compound  space group  method  mean net atomic charge of Ti from Bader analysis [e]  mean net atomic charge of Zn from Bader analysis [e]  mean net atomic charge of Te from Bader analysis [e]
Ti6ZnTe2  P-62m  r²SCAN  0.92  -1.94  -1.79